compound & system & method & DOS near E$_F$ (about ±0.4 eV) [states/eV per atom] \\
\hline
D019 Mg$_3$Y & neutral Mg$_{i}$ center, 24-site supercell & DFT (PBEsol) & 0.661 \\